Calculated properties

Calculations on Bi4InMg5 in P-3m1, no. 164 with r2SCAN+rVV10 yield a volume of 29 Å³/atom. With r2SCAN+rVV10, we obtain for MoTe5O18 in P21, no. 4 a volume of 12 Å³/atom. Calculations on Ni5Sr2KGe5 in P4/nmm, no. 129 with PBEsol yield a volume of 20 Å³/atom. Calculations on iron gallium telluride in P63/mmc, no. 194 with r2SCAN yield a volume of 21 Å³/atom.